[CCSD(T)//ωB97X-D3(BJ)] gas-phase dissociation SnMe3Br → SnMe2Br + CH3 (remark: not checked against measurements): bond strength (BDE, 0 K) = 2.96 eV
[RPBE] a 3-atom Pt cluster on Co(0001), unreacted with the surface (remark: the same calculation in r2SCAN+rVV10 missed its lab check): energy of the heaped or upright form less the flat-lying form = 1.64 eV
[ωB97M-V//ωB97X-D3(BJ)] dissociative electron attachment to gas-phase Si₅H₁₂ forming SiH₃⁻ and Si(SiH₃)₃ (remark: not checked against measurements): thermochemical onset at 0 K = 1.71 eV
[HSE06 on r2SCAN geometries] amorphous InGaZnO4 of low density (5.24 g/cm³), O atom (bonded to 1 In and 2 Ga; 2.84 Å from the defect) at an O vacancy holding one H (charge -1; as H on metal; the missing O was bonded to 2 Ga and 1 Zn; nearest metals Ga at 1.7 Å, Ga at 1.8 Å, Zn at 3.1 Å, Zn at 3.3 Å and In at 3.4 Å) (remark: such values missed their lab check; a learned potential made the glass; metals trap two of the electrons, and in HSE06 such forms are almost never as stable as charge +1): ¹⁷O quadrupole coupling C_Q (eQV_zz/h) = 4.59 MHz
[r2SCAN+rVV10 on rev-vdW-DF2 geometries] TiO₂(101) (anatase, clean surface), ordered monolayer of the amine C18H39N (R-NH2 → RNH2*, R = octadecyl), 2.58 molecules per nm², 1 per cell (remark: this kind of calculation missed its lab check; such changes were mostly too negative): coating-induced vacuum level shift without band bending = -1.83 eV
[r2SCAN+rVV10] HfO₂ + 12.5 at.% Gd (cation basis), orthorhombic Pbca, antipolar, with 3.12% of O sites empty to balance the dopant charge, stress-free, one quasi-random Hf28Gd4O62 cell: mean net Bader charge of Gd = 2.21 e, mean net Bader charge of Hf = 2.72 e, mean net Bader charge of O = -1.37 e
[G0W0@r2SCAN on r2SCAN+rVV10 geometries] AlN in the wurtzite structure, (0001) film at -3% biaxial strain (remark: the same calculation in HSE06 missed its lab check): calculated bandgap energy = 6.89 eV
[RPBE//rev-vdW-DF2] *CH₃CHC → *CH₂CHC + *H over Ru(101̄5): intrinsic activation energy of the surface step, from the adsorbed reactant = 0.12 eV
[r²SCAN] amorphous In-Zn oxide (In:Zn = 2:1), O vacancy (charge +1; the missing O was bonded to 4 In; nearest metals In at 1.7 Å, In at 2.4 Å, In at 2.5 Å, In at 2.8 Å and Zn at 3.6 Å) (remark: not checked against measurements; a learned potential made the glass; it may ionize in a larger cell; this form is never the stable one in HSE06): standard deviation of the full EPR spectrum due to In, Ga and H hyperfine splittings = 371.3 mT, residual In, Ga and H hyperfine-induced ESR width without the dominant nucleus (SD of the full spectrum about its centre) = 19.5 mT, unpaired-spin participation ratio relative to the cell size (about 170 atoms) = 0.044
[r2SCAN+rVV10] P42/nmc-phase ZrO₂ whose cation sites are 3.12% Ba and whose O sites are 1.56% vacant, the vacancies compensating the dopant, clamped to the polar phase's (111) plane at 0% biaxial strain, in its own lowest orientation, one quasi-random Zr31BaO63 cell: mean Born dynamical charge of Ba = 2.83 e, mean Born dynamical charge of Zr = 5.42 e, mean Born dynamical charge of O = -2.71 e
[ωB97M-V/SMD//B3LYP-D4 with no outer waters] reaction [In(H₂O)₆]³⁺ + I⁻ ⇌ [InI(H₂O)₅]²⁺ + H₂O in aqueous solution (remark: this method missed its lab check; the method's mean absolute error on like measurements is 8.1 log units): log10 of the stability constant at 25 °C = 8.4, ΔrG⦵(25 °C) = -47.8 kJ/mol
[PBEsol + Boltzmann transport] (110) face of face-centered cubic rhodium with 0.5 monolayer of rhodium adsorbed at random lattice positions, mean of 2 samples, 123 Å² surface cell (remark: the same calculation in r2SCAN missed its lab check): fraction of drift momentum lost in surface scattering, 1 - p (0 if specular) = 0.810, excess resistivity × film thickness per surface, thick-film limit, mean over current directions = 4.86 μΩ cm nm, dρ/d(1/t) per surface in the thick-film limit, J ∥ [11̄0] = 3.85 μΩ cm nm, dρ/d(1/t) per surface in the thick-film limit, J ∥ [001] = 5.87 μΩ cm nm
[r2SCAN+rVV10] hydroxylated (0001) surface of α-Al₂O₃ with a bridging OH density of 15.3 nm⁻², reaction O-H* + O-WF5* → (O)2WF4* + HF (later ligand exchange; following O-H* + WF6 → O-WF5* + HF; the grafted W is bonded to one O of the surface), 1.37 nm² cell: r(W-O), bond formed, in the product geometry = 1.89 Å
[r2SCAN on r2SCAN+rVV10 geometries] pristine p(2×2)-reconstructed Ge(100) with buckled dimers, O atom (bonded to 3 Ge of the surface) of reacted O3 (split into O (on Ge) and O2 (on Ge)), coverage 0.78 per nm² (remark: other products may be lower): Bader effective charge of oxygen in the ground state = -1.28 e, Bader charge on core-ionised O, counting the hole's positive charge = -0.83 e, increase in the adsorbate's Bader electron population with the core hole (an overestimate of the charge transfer) = 0.50
[r2SCAN+rVV10] hydroxylated α-cristobalite SiO₂(101) with 4.9 single silanols per nm², etch step (*O)2SiF2 + CF2(g) → (*O)SiF2-CF2-*O (CF2 inserting into the Si-O back bond; once the site has reacted with 1 HF), 1.63 nm² cell: zero-point energy correction to the activation barrier, relative to the adsorbed state = 0.02 eV, ZPE correction to the transition-state energy (vs. separated reactants) = 0.07 eV, zero-point energy contribution to the adsorption energy prior to reaction = 0.05 eV, zero-point vibrational energy correction to the reaction energy, separated reactants to product = 0.11 eV
[B3LYP-D4/C-PCM] intermediate in the aqueous cleavage of the Ga-N bond of Ga(OH)2(H2O)-NHGa(OH)2(H2O) (a cluster model of GaN) by HF with H3O⁺, 3 further explicit waters, etchant at 1 mol/L, its parts already together, a path on which the metal first binds the new group; at this point: with the bond whole and a new group other than water on the metal: internuclear distance of the scissile Ga–N bond to the leaving group = 1.956 Å, d(Ga–F) of the new bond = 1.815 Å, angle of the new bond relative to the bond to the leaving group = 125 degrees
[optB88-vdW//PBE0-D3(BJ)] gas-phase reaction Al(CH3)I2 → AlI + CH3I (remark: not checked against measurements): ΔrH(298 K) = 236.6 kJ/mol
[r²SCAN] TiN in Fm-3m, under a constant hydrostatic pressure of 8 GPa, in tension along [111], other stresses relaxed, stress and strain counted from the hydrostatic state: lateral strain in the [11̄0] direction at 15% elongation = -2.9 %, lateral strain in the [11̄0] direction at 17.5% elongation = -3.3 %
[LAK on r2SCAN geometries] amorphous gallium-zinc oxide (1:1 Ga:Zn), O atom (bonded to 1 Ga and 3 Zn at 1.87 to 2.11 Å), defect-free, quenched sample 2 (remark: such values missed their lab check; a learned potential made the glass; the sign means little, as η is near 1): ¹⁷O quadrupole coupling C_Q (eQV_zz/h) = 3.60 MHz
[PBE0-D3(BJ)] gas-phase reaction Si(NHiPr)(NMe2)3 → Si(NH2)(NMe2)3 + propene (remark: not checked against measurements): ΔH_rxn at 298 K = 80.6 kJ/mol, reaction entropy change at 298 K, 1 bar = 194 J/(mol K)
[r2SCAN+rVV10 with HSE06 band edges] GeAsSe in Pnna, Sb on Se's site (remark: such peaks were too low in GaN; this method missed its lab check on levels): emission maximum assuming radiative hole capture by a center of charge -1 = 1.22 eV
[r2SCAN+rVV10] epitaxial V strained to the in-plane lattice of Pd(100), 1 monolayer (remark: the slab's magnetism may be an artefact): E_vac − EF = 4.17 eV, minimum interatomic distance between the first monolayer and substrate Pd = 2.61 Å, first-layer Bader charge per atom = 0.65 e, absolute Hirshfeld spin moment per atom of the top layer = 3.00 μ_B, d-band center of the top layer relative to the Fermi level = 0.58 eV
[PBE0-D3(BJ)//ωB97X-D3(BJ)] InFBr + F⁻ channel of DEA to gaseous InF₂Br (remark: not checked against measurements): thermochemical onset at 0 K = 1.02 eV
[r2SCAN+rVV10] a-SiCN:H (39 at.% H, Si₃₆N₂₂C₂₈H₅₄), reaction Si-CH3 + HBr → Si-Br + CH4 of one molecule with one Si-CH3 bond, at one 1.87 Å bond picked for a low product, with the attacked Si bonded to 2 N and 2 C, and the leaving C to 3 H and 1 Si at angles of 110°, 111° and 113° to the bond (remark: barely checked against measurements; the glass is a bond-switching model; probably about 0.2 eV too low, to judge by coupled cluster on molecules): transition-state energy relative to the gas-phase molecule and pristine glass = 0.77 eV, activation energy relative to the molecule's lowest-energy state next to the bond = 0.51 eV